Computed values

the gas-phase dissociative ionization e⁻ + SiF2Br → SiF2⁺ + Br + 2 e⁻ / CCSD(T)//ωB97X-D3(BJ) (remark: not checked against measurements) / thermochemical threshold Eth(0 K) 12.62 eV
gas-phase ion-pair formation e⁻ + TaCl4(NMe2) → TaCl3(NMe2)⁺ + Cl⁻ + e⁻ / r²SCAN-D4//ωB97X-D3(BJ) (remark: not checked against measurements) / thermochemical threshold Eth(0 K) 6.63 eV
the gas-phase ion-pair formation e⁻ + Rh(O)H2 → Rh(O)H⁺ + H⁻ + e⁻ / PBE0-D3(BJ)//ωB97X-D3(BJ) (remark: not checked against measurements) / thermochemical threshold Eth(0 K) 10.87 eV
gas-phase ion-pair formation e⁻ + RuCp(CO)2 → Ru(CO)2⁺ + Cp⁻ + e⁻ / r²SCAN-D4//ωB97X-D3(BJ) (remark: not checked against measurements) / thermochemical threshold Eth(0 K) 9.94 eV
C2HF3 + H⁻ channel of DEA to gaseous CH2FCF2, parent molecule: 1,1,2-trifluoroethyl radical / ωB97M-V//ωB97X-D3(BJ) (remark: not checked against measurements) / thermochemical threshold Eth(0 K) 1.04 eV
gas-phase dissociative ionization e⁻ + Sn(OtBu)4 → Sn(OtBu)3⁺ + OtBu + 2 e⁻ / B2GP-PLYP-D3(BJ)//ωB97X-D3(BJ) (remark: not checked against measurements) / thermochemical threshold Eth(0 K) 10.19 eV
gas-phase dissociative ionization e⁻ + GeMe3(NMe2) → GeMe3 + NMe2⁺ + 2 e⁻ / r²SCAN-D4//ωB97X-D3(BJ) (remark: not checked against measurements; a ground state's spin is unsure; the ion is taken intact, though it has a lower isomer) / thermochemical threshold Eth(0 K) 11.55 eV
gas-phase dissociative ionization e⁻ + AlMe3(NH3) → AlMe3 + NH3⁺ + 2 e⁻ / ωB97M-V//ωB97X-D3(BJ) (remark: not checked against measurements) / thermochemical threshold Eth(0 K) 11.08 eV
ionizing collision of an electron with a free AlCl(NH2)2 molecule producing Al(NH2)2 + Cl⁺ + 2e / r²SCAN-D4//ωB97X-D3(BJ) (remark: not checked against measurements) / thermochemical threshold Eth(0 K) 18.19 eV
NSi2H6⁻ formation from SiH2(NSi2H6) by gas-phase DEA with loss of neutral SiH2 / PBE0-D3(BJ)//ωB97X-D3(BJ) (remark: not checked against measurements) / thermochemical threshold Eth(0 K) 0.95 eV
gas-phase dissociative ionization e⁻ + Hf(NMe2)2(OiPr) → Hf(NMe2)2⁺ + OiPr + 2 e⁻ / B2GP-PLYP-D3(BJ)//ωB97X-D3(BJ) (remark: not checked against measurements) / thermochemical threshold Eth(0 K) 10.84 eV
the gas-phase dissociative ionization e⁻ + CoCl2(NHMe2) → CoCl2⁺ + HNMe2 + 2 e⁻ / ωB97M-V//ωB97X-D3(BJ) (remark: not checked against measurements) / thermochemical threshold Eth(0 K) 12.12 eV
the gas-phase ion-pair formation e⁻ + GaCl2(OCH2CF3) → GaCl(OCH2CF3)⁺ (rearranged) + Cl⁻ + e⁻ / PBE0-D3(BJ)//ωB97X-D3(BJ) (remark: not checked against measurements) / thermochemical threshold Eth(0 K) 8.24 eV
gas-phase ion-pair formation e⁻ + SiH2(OMe2) → SiH(OMe2)⁺ + H⁻ + e⁻ / B2GP-PLYP-D3(BJ)//ωB97X-D3(BJ) (remark: not checked against measurements) / thermochemical threshold Eth(0 K) 8.55 eV
ionizing collision of an electron with a free AsHBr molecule producing AsH + Br⁺ + 2e / r²SCAN-D4//ωB97X-D3(BJ) (remark: not checked against measurements) / thermochemical threshold Eth(0 K) 14.53 eV
the gas-phase dissociative electron attachment e⁻ + InFI2 → InI2⁻ + F / r²SCAN-D4//ωB97X-D3(BJ) (remark: not checked against measurements) / thermochemical threshold Eth(0 K) 1.23 eV
gas-phase dissociative ionization e⁻ + NEtMe2 → (CH3)2NCHCH3⁺ + H + 2 e⁻, parent molecule: ethyldimethylamine / B2GP-PLYP-D3(BJ)//ωB97X-D3(BJ) (remark: this method's mean absolute error is over its lab check's limit) / thermochemical threshold Eth(0 K) 8.84 eV
gas-phase dissociative ionization e⁻ + V(OiPr)3 → V(OiPr)2 + OiPr⁺ (rearranged) + 2 e⁻ / ωB97M-V//ωB97X-D3(BJ) (remark: not checked against measurements) / thermochemical threshold Eth(0 K) 9.07 eV
the gas-phase dissociative electron attachment e⁻ + HfO(OH)2 → HfO(OH)⁻ + OH / PBE0-D3(BJ)//ωB97X-D3(BJ) (remark: not checked against measurements) / thermochemical threshold Eth(0 K) 3.55 eV
F-atom loss on electron ionization of gaseous (CF3)2CHOH (products: CF3CH(CF2)OH⁺ + F + 2 e⁻), parent molecule: hexafluoroisopropanol / PBE0-D3(BJ)//ωB97X-D3(BJ) / thermochemical threshold Eth(0 K) 13.50 eV
gas-phase dissociative electron attachment e⁻ + Hf(NMe2)(OH)3 → Hf(NMe2)(OH)2⁻ + OH / r²SCAN-D4//ωB97X-D3(BJ) (remark: not checked against measurements) / thermochemical threshold Eth(0 K) 5.21 eV
gas-phase dissociative electron attachment e⁻ + α-terpinene → C10H15⁻ (SMILES C[C](C)C1=CC=C(C)CC1) + H, parent molecule: 1-isopropyl-4-methyl-1,3-cyclohexadiene / PBE0-D3(BJ)//ωB97X-D3(BJ) (remark: not checked against measurements) / thermochemical threshold Eth(0 K) 2.56 eV
ion-pair production in the gas phase (e + WO(NH2) → W(NH2)⁺ + O⁻ + e) / B2GP-PLYP-D3(BJ)//ωB97X-D3(BJ) (remark: not checked against measurements) / thermochemical threshold Eth(0 K) 12.99 eV
gas-phase dissociative electron attachment e⁻ + SnEtCl2 → SnCl2⁻ + C2H5 / B2GP-PLYP-D3(BJ)//ωB97X-D3(BJ) (remark: not checked against measurements) / thermochemical threshold Eth(0 K) -0.75 eV
gas-phase dissociative ionization e⁻ + TaCl4(dmp) → TaCl4⁺ + dmp + 2 e⁻, dmp: 3-dimethylaminopropyl / B2GP-PLYP-D3(BJ)//ωB97X-D3(BJ) (remark: not checked against measurements) / thermochemical threshold Eth(0 K) 10.48 eV
gas-phase dissociative electron attachment e⁻ + [AlMe2Cl]2 → AlMe2Cl⁻ + AlMe2Cl / B2GP-PLYP-D3(BJ)//ωB97X-D3(BJ) (remark: not checked against measurements) / thermochemical threshold Eth(0 K) 1.05 eV
gas-phase ion-pair formation e⁻ + TeH(NMe2) → TeH⁻ + NMe2⁺ + e⁻ / PBE0-D3(BJ)//ωB97X-D3(BJ) (remark: not checked against measurements; a ground state's spin is unsure; the ion is taken intact, though it has a lower isomer) / thermochemical threshold Eth(0 K) 8.28 eV
the gas-phase dissociative electron attachment e⁻ + Ge(OH)(hfac) → Ge(hfac) + OH⁻, hfac: hexafluoroacetylacetonato / PBE0-D3(BJ)//ωB97X-D3(BJ) (remark: not checked against measurements) / thermochemical threshold Eth(0 K) 2.06 eV
gas-phase ion-pair formation e⁻ + TeCl(OMe) → TeCl⁻ + OCH3⁺ (rearranged) + e⁻ / r²SCAN-D4//ωB97X-D3(BJ) (remark: not checked against measurements) / thermochemical threshold Eth(0 K) 7.25 eV
gas-phase dissociative ionization e⁻ + GaMe2(NHtBu) → GaMe2⁺ + NHtBu + 2 e⁻ / B2GP-PLYP-D3(BJ)//ωB97X-D3(BJ) (remark: not checked against measurements) / thermochemical threshold Eth(0 K) 9.63 eV
the gas-phase dissociative electron attachment e⁻ + SiF2Cl2 → SiF2Cl⁻ + Cl / CCSD(T)//ωB97X-D3(BJ) (remark: not checked against measurements) / thermochemical threshold Eth(0 K) 2.32 eV
gas-phase dissociative electron attachment e⁻ + SiMe2(vinyl) → SiMe(vinyl)⁻ + CH3 / CCSD(T)//ωB97X-D3(BJ) (remark: not checked against measurements) / thermochemical threshold Eth(0 K) 1.86 eV